Simulation summary

According to DFT-r2SCAN, tetragonal SrCu3O4 in P4/mmm has a density of 5.35 g/cm3, a cohesion energy of 4.42 eV per atom and a DOS at EF of 0.16 per eV per atom. At the DFT-r2SCAN level, orthorhombic K3Mg4Se4Br3 in Pmc2_1 shows a density of 3.04 g/cm3, an energy relative to the most stable decomposition products of 39 meV per atom and a cohesion energy of 3.33 eV per atom. According to DFT-r2SCAN, rhombohedral CuBe4Al in R-3m has a density of 3.70 g/cm3, an energy relative to the most stable decomposition products of 11 meV per atom, a cohesion energy of 3.87 eV per atom and a DOS at EF of 0.12 per eV per atom. According to DFT-PBE, orthorhombic lanthanum chromium triantimonide in Pbcm has a density of 7.12 g/cm3, an energy relative to the most stable decomposition products of 30 meV per atom, a cohesion energy of 3.79 eV per atom and a DOS at EF of 0.48 per eV per atom. According to DFT-r2SCAN, orthorhombic calcium magnesium silicide in Pnma has a density of 2.24 g/cm3, an energy relative to the most stable decomposition products of -80 meV per atom and a cohesion energy of 3.32 eV per atom. At the DFT-r2SCAN level, cubic Cs6PtBi in Fm-3m shows a density of 2.65 g/cm3, a cohesion energy of 1.66 eV per atom and a DOS at EF of 0.39 per eV per atom. According to r²SCAN+rVV10, hexagonal cesium arsenide in P6_3/m has a density of 3.87 g/cm3, an energy relative to the most stable decomposition products of 25 meV per atom, a cohesion energy of 1.79 eV per atom and a DOS at EF of 0.23 per eV per atom. At the DFT-r2SCAN level, orthorhombic SmMgSb in Cmcm (ISPIN = 1) shows a density of 5.94 g/cm3 and a DOS at EF of 0.399 per eV per atom. According to DFT-r2SCAN, CaFe2Si2 in I4/mmm has a density of 4.42 g/cm3, a cohesion energy of 4.50 eV per atom and a DOS at EF of 0.395 per eV per atom. According to r²SCAN+rVV10, LiSAF (LiSAF) has a density of 3.48 g/cm3, an energy relative to the most stable decomposition products of 7 meV per atom and a cohesion energy of 5.30 eV per atom. Experiment gives LiSrAlF6 (P-31c) a density of 3.45 g/cm³ (trigonal, 300 K). According to r²SCAN+rVV10, rhombohedral NaAgPb2F6 in R3 has a density of 7.13 g/cm3, an energy relative to the most stable decomposition products of 37 meV per atom and a cohesion energy of 3.93 eV per atom. At the r²SCAN+rVV10 level, cubic Rb2AgRhI6 in Fm-3m shows a density of 5.28 g/cm3, an energy relative to the most stable decomposition products of 72 meV per atom and a cohesion energy of 2.76 eV per atom. At the DFT-r2SCAN level, inverse perovskite Sc3AlN shows a density of 3.42 g/cm3, a cohesion energy of 5.29 eV per atom and a DOS at EF of 0.48 per eV per atom. At the DFT-r2SCAN level, cubic manganese mononitride in F-43m shows a density of 5.22 g/cm3, an energy relative to the most stable decomposition products of 149 meV per atom, a cohesion energy of 4.45 eV per atom and a DOS at EF of 0.69 per eV per atom. At the DFT-r2SCAN level, rhombohedral SrCaF4 in R-3m shows a density of 3.81 g/cm3, an energy relative to the most stable decomposition products of 15 meV per atom and a cohesion energy of 5.46 eV per atom. At the DFT-r2SCAN level, monoclinic La2BiO3Br3 in C2/m shows a density of 6.39 g/cm3, an energy relative to the most stable decomposition products of -9 meV per atom and a cohesion energy of 5.14 eV per atom.